DFT results

Calculations on O interstitial near the interface of SiO2 and Si0.75Ge0.25(110) strained to Si (9.2 Å into the Si0.75Ge0.25 from interface 2, bonded to 2 Si at charge 0) with HISS (remark: one site in one model; shallow levels aren't counted) yield a lowest-energy charge state over the entire Si0.75Ge0.25 bandgap of 0.00 e.